## gaseous [ZnH(NH2)]2
PBE0-D3(BJ) results
permanent dipole moment: 0.12 D
orbital energy of the HOMO: -6.85 eV
calculated E<sub>gap</sub> (HOMO-LUMO): 6.29 eV
zero point energy: 170.9 kJ mol⁻¹
standard entropy S° at 298 K: 350 J/(mol K)
harmonic wavenumber of the strongest infrared band: 1889 cm⁻¹

## (0001) surface of Zn
DFT (PBEsol) results
work function: 3.9 eV

## a shorted capacitor of wurtzite AlN (0001) between Hf(0001) electrodes, 8 cation planes thick, hcp Hf strained to fit the film, single domain
LDA on r2SCAN+rVV10 geometries results
remark: the same calculation in HSE06 missed its lab check; an interface reacted
electron barrier Φ<sub>e</sub> at the interface with negative bound polarization charge: 2.01 eV
Φ<sub>n</sub> (P pointing toward the interface): 2.40 eV
hole barrier height for polarization directed away from the interface: 2.32 eV
p-type SBH (polarization into the interface): 1.94 eV

## TaReSi (space group No. 46), DFT-r2SCAN optimised structure, c<sub>0</sub> < a<sub>0</sub> < b<sub>0</sub>
hybrid DFT (HSE06) results
ballistic conductance per unit area across the (001) plane: 0.0921 ×10¹⁵ S/m²
ballistic conductance per unit area across the (100) plane: 0.129 ×10¹⁵ S/m²
ballistic conductance per unit area across the (010) plane: 0.147 ×10¹⁵ S/m²
ballistic conductance per unit area across the (110) plane: 0.132 ×10¹⁵ S/m²
ballistic conductance per unit area across the (101) plane: 0.131 ×10¹⁵ S/m²
ballistic conductance per unit area across the (011) plane: 0.121 ×10¹⁵ S/m²